Computed values

- one N atom replacing one Si atom 1.9 Å under the Si-terminated (101̄2) face of TaSi₂, optimized geometry has N off its nominal site: RPBE on rescaled rev-vdW-DF2 geometries (remark: the same calculation in rev-vdW-DF2 missed its lab check on pure metals) ΔE_sub (N from NH₃(g) − 3/2 H₂(g), Si to Si(s)) 2.48 eV, energy change on moving the impurity to this site from an equivalent site 4.2 Å below the surface -0.88 eV
- one boron atom incorporated on the nickel sublattice of NiSi at 3.3 Å below the Ni/Si-terminated (010) face, cell edges b₀ < a₀ < c₀: RPBE on rescaled rev-vdW-DF2 geometries (remark: the same calculation in rev-vdW-DF2 missed its lab check on pure metals; metastable, as the impurity lies lower away from the site) E_sub (B from BH₃(g) − 3/2 H₂(g), Ni to FM bulk Ni) 1.89 eV, energy change on moving the impurity to this site from an equivalent site 5.0 Å below the surface -0.11 eV
- one I atom replacing one Si atom 3.0 Å under the Si-terminated (111) face of NiSi₂: rev-vdW-DF2 (remark: this method missed its lab check on pure metals; a whole plane shifted sideways, so it may depend on the slab's size) substitutional formation energy E_f (μ_I from gaseous HI minus 1/2 H₂, μ_Si from bulk solid Si) 3.65 eV, energy change on moving the impurity to this site from an equivalent site 4.6 Å below the surface -0.09 eV
- single As_Si defect 4.4 Å beneath the Si-terminated (111) surface of C54-TiSi₂, a < b < c setting: rev-vdW-DF2 (remark: this method missed its lab check on pure metals; the clean surface is partly reconstructed) ΔE_sub (As from AsH₃(g) − 3/2 H₂(g), Si to Si(s)) -0.73 eV